compound & space group & case & theory & remark & result & experiment \\
\hline
TiPdAl & P63/mmc & +2% biaxial strain in the (0001) plane & r2SCAN+SOC & - & density of states within about 0.2 eV of the Fermi energy 0.650 states/eV per atom; energy relative to the unstrained structure 9.722 meV atom⁻¹; mean in-plane stress (negative in compression) 5.348 GPa & - \\
Ni2In3 & P-3m1 & +1.6% uniaxial strain along [11-20] & DFT (LDA) & - & density of states within about 0.2 eV of the Fermi energy 0.334 states/eV per atom; energy relative to the unstrained structure 1.760 meV atom⁻¹; uniaxial stress (tension positive) 1.957 GPa & - \\
K3NaN4Cl2 & Cm & - & optB88-vdW & - & density of states within about 0.2 eV of the Fermi energy 0.544 states/eV per atom & - \\
zirconium vanadium nitride Zr2VN & Immm, no. 71 & - & DFT (r2SCAN) & - & density of states within about 0.2 eV of the Fermi energy 0.916 states/eV per atom; Fermi-surface average of vF 2.292 10⁵ m/s; Drude plasma energy ħω_p averaged over directions 3.225 eV; ρ0λ averaged over transport directions 12.90 10⁻¹⁶ Ω m² & - \\
silver antimonide Ag2Sb & C2/c, no. 15 & - & hybrid DFT (HSE06) & - & density of states within about 0.2 eV of the Fermi energy 0.374 states/eV per atom & - \\
hafnium aluminum nitride Hf5AlN4 & I4/m, no. 87 & under an applied pressure of 6 GPa & hybrid DFT (HSE06) & - & density of states within about 0.2 eV of the Fermi energy 0.254 states/eV per atom & - \\
scandium sulfide Sc2S & P-3m1, no. 164 & under uniaxial strain of +1.2% in the [1-100] direction & WC & - & density of states within about 0.2 eV of the Fermi energy 1.051 states/eV per atom; Fermi-surface average of vF 2.151 10⁵ m/s; energy relative to the unstrained structure 1.091 meV atom⁻¹; uniaxial stress (tension positive) 1.272 GPa & - \\
A15 Nb3Ir & - & - & DFT (LDA) & - & density of states within about 0.2 eV of the Fermi energy 0.702 states/eV per atom & - \\
WMoRuPt intermetallic & Pmmm, no. 47 & - & DFT (r2SCAN) & - & density of states within about 0.2 eV of the Fermi energy 0.534 states/eV per atom; Fermi-surface average of vF 6.074 10⁵ m/s; Drude plasma energy ħω_p averaged over directions 6.428 eV; ρ0λ averaged over transport directions 8.408 10⁻¹⁶ Ω m² & - \\
NbAs & P-6m2 & - & mBEEF & - & density of states within about 0.2 eV of the Fermi energy 0.193 states/eV per atom; Fermi-surface average of vF 3.530 10⁵ m/s; Drude plasma energy ħω_p averaged over directions 2.053 eV; Drude ħω_p (ab-plane component) 1.719 eV; c-axis unscreened plasma energy 2.595 eV; ρ0λ averaged over transport directions 50.29 10⁻¹⁶ Ω m² & - \\
manganese gallium germanide MnGaGe & P4/nmm, no. 129 & under uniaxial strain of -1.6% in the [100] direction & BEEF-vdW & - & density of states within about 0.2 eV of the Fermi energy 0.491 states/eV per atom; spin polarization near EF 22.33 %; maximum local spin moment 2.299 Bohr magnetons & unstrained MnGaGe (Cu2Sb type, P4/nmm): ordered moment 1.66 μB (for Mn, M(I) site) \\
Ta4Nb3 intermetallic & P6/mmm, no. 191 & - & AM05 & - & density of states within about 0.2 eV of the Fermi energy 0.977 states/eV per atom & - \\
NiIn2 & I4/mcm & - & PBEsol+SOC & doubtful & density of states within about 0.2 eV of the Fermi energy 0.445 states/eV per atom & - \\
MgNi2Al intermetallic & P4/mmm, no. 123 & - & DFT (PBEsol) & - & density of states within about 0.2 eV of the Fermi energy 0.539 states/eV per atom; Fermi-surface average of vF 4.860 10⁵ m/s; arithmetic mean of the Voigt and Reuss shear moduli 53.64 GPa; isotropic Young's modulus in the Voigt–Reuss–Hill (VRH) scheme 140.4 GPa; elastic tensor component C11 160.3 GPa; elastic tensor component C12 102.9 GPa & - \\
yttrium gold silicide Y3Au2Si & P4/mmm, no. 123 & keeping the Y3Au2Ga lattice & DFT (PBEsol) & - & density of states within about 0.2 eV of the Fermi energy 0.723 states/eV per atom; Drude plasma energy ħω_p averaged over directions 4.074 eV; Drude ħω_p (ab-plane component) 4.332 eV; c-axis unscreened plasma energy 3.502 eV; ρ0λ averaged over transport directions 15.46 10⁻¹⁶ Ω m²; basal-plane ρλ 13.47 10⁻¹⁶ Ω m² & - \\
Ag3Pt intermetallic & I4/mmm, no. 139 & - & DFT (PBEsol) & - & density of states within about 0.2 eV of the Fermi energy 0.300 states/eV per atom; Fermi-surface average of vF 8.963 10⁵ m/s; arithmetic mean of the Voigt and Reuss shear moduli 43.57 GPa; isotropic Young's modulus in the Voigt–Reuss–Hill (VRH) scheme 119.4 GPa; elastic tensor component C11 188.6 GPa; elastic tensor component C12 130.2 GPa & - \\